- adsorbate-free W(110), surface W atom (bonded to 10 W, and to Al of the adsorbate; level with the adsorbate-free surface's top heavy atom; one of 2 alike) beside reacted AlCl3 (split into AlCl (on W) and 2 × Cl (on W)), surface coverage 0.88 nm⁻²: r2SCAN ΔSCF on r2SCAN+rVV10 geometries (remark: its lab check passed, but had no case like this; other products may be lower) W 4f7/2 BE (vs. EF, one-point calibration to experiment) 30.93 eV, EB(W 4f7/2) − EB(substrate W 4f7/2) -0.46 eV, initial-state contribution to the substrate-referenced tungsten 4f7/2 binding-energy shift -0.37 eV, core-hole screening contribution to the W 4f7/2 BE shift relative to the substrate signal -0.09 eV